{"compound": "BeCN2", "space_group": "I-42d", "system": "scandium at the beryllium position, in equilibrium with the competing phases the host would decompose into", "method": "r2SCAN with HSE06 band edges", "formation energy with Fermi level in mid gap [eV]": 2.26}
{"compound": "BiBrCl4", "space_group": "C2/c", "method": "DFT-HSE06", "computed layer band gap [eV]": 3.61}
{"compound": "PdSeO3", "space_group": "C2/m", "system": "neodymium at the palladium position, in equilibrium with the competing phases the host would decompose into", "method": "r2SCAN+rVV10 with HSE06 band edges", "remark": "further charges may be stable", "formation energy with Fermi level at valence band top (charge +1) [eV]": 1.33}
{"compound": "wurtzite ZnO", "space_group": "P63mc", "system": "nitrogen–sulfur complex (N_O–S_O)", "method": "DFT-HSE06", "remark": "N_O–S_O can rearrange into a lower defect", "binding energy (positive if they attract) (Fermi level at mid-gap) [eV]": 0.24, "binding energy (positive if they attract) (Fermi level at the conduction band's bottom) [eV]": 0.01, "binding energy (positive if they attract) (between neutral defects) [eV]": 0.24}